Computed values

crystal & symmetry & theory & remark & result \\
\hline
KBaSb & P4/nmm & AM05 & - & computed E_g^dir 0.896 eV \\
BaHfSb2 & R-3m & OFR2 & - & enthalpy of formation -0.85 eV/atom \\
TaNbV & Imma & HSE06 & - & electronic density of states near the Fermi level (within about 0.4 eV) 0.759 states/eV per atom; isotropic shear modulus μ (Hill approximation) 57.62 GPa; polycrystalline Young's modulus (Hill) 158.2 GPa; max. Γ phonon freq. (computed cell) 358.8 cm⁻¹; enthalpy of mixing ΔH_mix from the Fd-3m end members TaV2 and TaNb2 26.84 meV/atom; ν (Hill average) 0.373 \\
Cd2Pb2SSe3 & P3m1 & SevenNet-0 (machine-learned potential) & without LO-TO splitting & highest-frequency Γ mode without LO–TO splitting 193 cm⁻¹ \\